DFT results

Compound; Space group; Method; Computed band gap [eV]
cubic LaCu₇O₁₂ (lanthanum copper oxide); Im3̄; HSE; 1.81